{"compound": "AgInSeS", "space_group": "Pm", "method": "LAK", "remark": "doubtful: it includes the strain energy of another functional's geometry", "ΔEf [eV atom⁻¹]": -0.6}
{"compound": "Ti₂Mo", "space_group": "P4/mmm", "method": "r²SCAN", "product of resistivity and electron mean free path along the c direction [10⁻¹⁶ Ω m²]": 13.74}